Calculated properties

Na2AcYTeS3 in Pm was studied in HSE06, where its CBM effective mass equals 0.55 m_e.
monoclinic ordered Hf0.75Zr0.25O2 in P2/m, No. 10 was studied in PBEsol, where its CBM effective mass equals 0.88 m_e.
orthorhombic In3GaAl2Sb6 in Pmm2, No. 25 was studied in r2SCAN, where its CBM effective mass equals 0.04 m_e.
Rb3AgI2 in Immm was studied in r2SCAN (remark: doubtful), where its CBM effective mass equals 1.03 m_e.
orthorhombic Ag3NbSe2Te2 in Cmm2, No. 35 was studied in LDA (remark: doubtful), where its CBM effective mass equals 0.99 m_e.
rhombohedral Sr2AuP in R-3m, No. 166 was studied in M06-SX, where its CBM effective mass equals 0.25 m_e.
Within r2SCAN, tetragonal ScIn2AlN4 in I-4, No. 82 is found to have a CBM effective mass of 0.32 m_e.
Within PBEsol, orthorhombic Mg2CdZnTe4 in Pmm2, No. 25 is found to have a CBM effective mass of 0.12 m_e.
monoclinic Hf3Te2SeH3I3 in Cm, No. 8 was studied in r2SCAN (remark: doubtful), where its CBM effective mass equals 0.92 m_e.
Within AM05, AuAlS2 in R-3m is found to have a CBM effective mass of 0.31 m_e.
monoclinic Ca2LaNbO6 in C2/m, No. 12 was studied in AM05, where its CBM effective mass equals 0.87 m_e.
Within MN15-L, hexagonal NaAlNH in P6_3mc, No. 186 is found to have a CBM effective mass of 0.34 m_e.